Computed values

At the HSE06 level, ordered Hf0.5Ti0.5Ge2 in Amm2, No. 38 shows a computed band gap of 0.00 eV. At the GW (G0W0@HSE06) level, AlGaBSb3 in Imm2, No. 44 shows a computed band gap of 0.70 eV. At the HSE03+SOC level, TiTaCr4 in F-43m shows a computed band gap of 0.00 eV. At the AM05 level, Ca2LiSbO in P4/mmm, No. 123 shows a computed band gap of 0.28 eV. According to PBEsol, Pb4As2ClBr in P2/m has a computed band gap of 0.00 eV. According to HSE06, TlWOBr4 in C2/m, No. 12 has a computed band gap of 0.00 eV. At the HSE06 level, CuBa2O3 in Immm, No. 71 (+1.5% (001) biaxial strain, out-of-plane dimension fixed) shows a computed band gap of 0.00 eV. According to PBEsol, MoN2 in P-6m2 has a computed band gap of 1.02 eV. At the r²SCAN+D3(BJ) level, Ti2Mo2S5Te3 in P3m1 shows a computed band gap of 0.00 eV. According to r2SCAN, Sn3CdSe4 in P4/mmm, No. 123 ([100], [001] shear strain component = +4.5%) has a computed band gap of 0.00 eV. At the AM05+SOC level, ZnNi2Pd in P4/mmm, No. 123 shows a computed band gap of 0.00 eV. At the rVV10 level, PS2 in C2/m shows a computed band gap of 0.80 eV. According to r2SCAN, GaAgMg2Se4 in I-42m, No. 121 has a computed band gap of 2.00 eV. According to revTPSS, Sr3S2Se in P-3m1 has a computed band gap of 2.34 eV. At the HSE06 level, B2NP in P-4m2, No. 115 (at 8 GPa) shows a computed band gap of 1.24 eV. At the mBEEF level, CuPt2B in P-3m1, No. 164 shows a computed band gap of 0.00 eV. According to PBEsol, SbInO3 in Pna21, No. 33 has a computed band gap of 2.41 eV. According to HSE06, Ba2NF in R-3m, No. 166 (biaxial ε∥ = +1.6%, (0001) plane) has a computed band gap of 1.84 eV. As measured, ZnS0.5Te0.5 (alloy) has a band gap of 2.36 eV. At the rev-vdW-DF2 level, Zn2STe in P3m1 shows a computed band gap of 0.18 eV. At the TASK level, ZrMgN2 in R-3m, No. 166 (at 5 GPa) shows a computed band gap of 1.78 eV. According to HSE06, Ba3CaTa2O9 in P-3m1 has a computed band gap of 4.89 eV. According to evGW0@PBEsol, ordered PbSe0.75Te0.25 in Imm2, No. 44 has a computed band gap of 1.39 eV. Experiment gives unstrained InSb (sphalerite, F-43m) a band gap of 0.17 eV (300 K, direct). According to LDA, InSb in P4/nmm, No. 129 (fixed InBi cell) has a computed band gap of 0.00 eV. According to PBE0, CdFrICl2 in P4/mmm, No. 123 has a computed band gap of 2.49 eV. At the r²SCAN+D3(BJ) level, Br3F in Cmc21 shows a computed band gap of 1.68 eV. According to HISS, TiTaGe in P4/nmm has a computed band gap of 0.00 eV. According to LDA, HgPbS2 in P3m1, No. 156 has a computed band gap of 0.51 eV. When unstrained Li3N (P6/mmm) is measured, the band gap is 2.2 eV (300 K). According to TPSS, Li3N in Pm-3m, No. 221 (+2% [001] uniaxial strain) has a computed band gap of 0.79 eV. At the PBEsol level, AgSr2As in R-3m, No. 166 (fixed Sr2AgP cell) shows a computed band gap of 0.19 eV. At the HISS+SOC level, Zr8FeNiCo2 in P422 shows a computed band gap of 0.00 eV. According to LDA, MgCa2Te3 in P-3m1, No. 164 has a computed band gap of 1.58 eV. At the rVV10+SOC level, Pt3Cd2Si in R-3m, No. 166 shows a computed band gap of 0.00 eV.